First-principles data

formula & system & method & remark & surface stress along the 5.03 Å cell edge (tensile positive) [N/m] & surface stress component perpendicular to the 5.03 Å axis (positive in tension) [N/m] & surface shear stress magnitude along the 5.03 Å cell vector [N/m] \\
\hline
Pbcn ZrO$_{2}$ (010) slab in vacuum (6 cation layers) & indices for (a, b, c) = (5.0, 5.6, 5.2) Å, 1 H$_{2}$O(ads) per 26 Å² on each side & r2SCAN+rVV10 & not checked against measurements; the Pbcn crystal isn't quite a minimum; it may have no barrier to the lower form; only metastable & -0.20 & -1.94 & 0.38 \\